Computed values

1. Al3 Au1 Pt2 Zr3 (P31m): mBEEF DOS within ~0.4 eV of E_F 0.504 states/eV per atom
2. Ga1 In4 Sc5 (P4/mmm), (101) slab, 9.4 Å film: LDA vacuum work function 3.34 eV
3. Tl2Se5 (C2/m), (110) surface, 12.3 Å film: PBEsol (remark: doubtful: this method may have relaxed the cell to another structure than the given one) ionisation energy 4.39 eV
4. Ge3 Ni2 Zr2 (Cmcm), (010) slab, 8.5 Å film: LDA vacuum work function 4.51 eV
5. Ga2 Pt2 Rh1 (P-3m1), (10-11) slab, 8.8 Å film: r2SCAN+SOC DOS within ~0.2 eV of E_F 0.471 states/eV per atom
6. Rh5 Ti1 (Cmmm): PET-OMAD-S (machine-learned potential) lowest Γ-point phonon frequency excluding acoustic modes (imaginary reported as negative) 141.7 cm-1
7. Au2 Pd3 Sn2 (C2/m), (001) slab, 13.0 Å film: WC DOS within ~0.2 eV of E_F 0.393 states/eV per atom
8. Cu3 O4 Y1 (Pm-3n), fluorine-for-oxygen substitution, 1 in 16: r2SCAN unit-cell edge length a 5.613 Å, mean distance between the dopant and its 3 nearest neighbours 2.125 Å, relative change in volume per atom 1.180 %
9. Al3 In1 Sr2 Zn4 (C222), gallium-for-zinc substitution (site 2 of 3), 1 in 12: HSE06 DOS within ~0.4 eV of E_F 0.305 states/eV per atom
10. Fe2 Ni1 Pt3 (P4/mmm), (110) slab, 3.8 Å film: HSE06 (remark: doubtful: the run may have ended in a false, metastable or unconverged electronic or spin state) vacuum work function 5.02 eV
11. Fe4 Ni1 Pt3 (P4/mmm), (110) slab, 3.8 Å film: SOGGA DOS within ~0.2 eV of E_F 1.025 states/eV per atom, spin polarization near the Fermi level -56.83 %, largest local magnetic moment (spin contribution) 3.058 μ_B
12. CdZn2Te3 (Imm2): PBEsol CBM effective mass 0.07 m₀
13. La5 Ni1 Te2 (Pbam): PBEsol K_0 52 GPa
14. L21 TaCo2Ga: PBEsol+DMFT long-time d-shell moment in the paramagnet (maximum over sites) 0.469 μ_B, maximum equal-time d-shell moment 1.451 μ_B
15. Ag2 Pd7 Sr3 (C2/m): HSE06 DOS within ~0.4 eV of E_F 0.231 states/eV per atom
16. Rh1 Sb1 V1 (F-43m), neutral missing rhodium atom, 24-atom cell: PBEsol DOS within ~0.4 eV of E_F 0.797 states/eV per atom, spin polarization near the Fermi level 69.42 %, total spin moment m_s of the cell 8.996 μ_B, largest local magnetic moment (spin contribution) 1.885 μ_B